Comparing methods with experiment: density

SrAg5 (P6/mmm)
- calculated, r²SCAN: 8.02 g/cm³
- calculated, GGA-PBE: 7.77 g/cm³
- calculated, GGA-PBEsol: 8.323 g/cm³
- experiment: 8.16 g/cm³ (hexagonal)

Cr4Al13Si4 (F-43m)
- calculated, r²SCAN: 3.5 g/cm³
- experiment: 3.405 g/cm³ (α-(AlCrSi), cubic)

ZrSi2 (Cmcm)
- calculated, GGA-PBE: 4.856 g/cm³
- calculated, GGA-PBEsol: 5 g/cm³
- calculated, r²SCAN: 4.87 g/cm³
- experiment: 4.88 g/cm³ (orthorhombic, theoretical density)
- experiment: 4.9 g/cm³ (300 K)
- experiment: 4.87 g/cm³ (orthorhombic)
- experiment: 4860 kg/m³, or 4.86 g/cm³ (orthorhombic)

imiterite (Ag2HgS2) (P21/c)
- calculated, GGA-PBE: 7.49 g/cm³
- calculated, GGA-PBEsol: 8.1 g/cm³
- calculated, r²SCAN: 7.69 g/cm³
- experiment: 7.85 g/cm³ (imiterite)
- experiment: 7.846 g/cm³ (imiterite, calculated from cell, X-ray)

KS2O3 (Cc)
- calculated, r²SCAN: 2.28 g/cm³
- calculated, r²SCAN+rVV10: 2.39 g/cm³
- experiment: 2.296 g/cm³
- experiment: 2.29 g/cm³

U3Bi4 (I-43d)
- calculated, r²SCAN+rVV10: 12.13 g/cm³
- experiment: 12.57 g/cm³ (body-centred cubic)
- experiment: 12.59 g/cm³ (cubic)

Na3Hg2 (P42/mnm)
- calculated, r²SCAN: 5.68 g/cm³
- calculated, GGA-PBE: 5.41 g/cm³
- experiment: 5.66 g/cm³ (Na3Hg2 type, X-ray density from lattice parameters)

B2F4 (P21/c)
- calculated, optB86b-vdW: 2.02 g/cm³
- calculated, r²SCAN+D3(BJ): 2.096 g/cm³
- calculated, r²SCAN+rVV10: 2.17 g/cm³
- experiment: 1.92 g/cm³ (monoclinic, calculated from crystal structure)

Dy2O2S (P-3m1)
- calculated, r²SCAN: 7.91 g/cm³
- calculated, r²SCANh: 7.94 g/cm³
- calculated, GGA-PBEsol: 8.133 g/cm³
- experiment: 7.88 g/cm³ (X-ray)

KNd(SO4)2 (P-1)
- calculated, r²SCAN: 3.92 g/cm³
- calculated, r²SCAN+rVV10: 4.03 g/cm³
- experiment: 3.7 g/cm³ (triclinic, pycnometry)
- experiment: 3.78 g/cm³ (triclinic, X-ray)

Nd2Mo3O12 (C2/c)
- calculated, HSE: 5.11 g/cm³
- calculated, r²SCAN: 5.16 g/cm³
- experiment: 5.14 g/cm³

Cr2GaC MAX phase
- calculated, LDA: 7.37 g/cm³
- calculated, r²SCAN: 7.049 g/cm³
- calculated, GGA-PBEsol: 7.17 g/cm³
- experiment: 6.81 g/cm³ (theoretical density from lattice parameters)